First-principles data

Crystal, Space group, Functional, Average net Bader charge per Sm atom [e], Average net Bader charge per Mg atom [e], Average net Bader charge per In atom [e]
SmMgIn, No. 189, r2SCAN, 1.31, 1.32, -2.63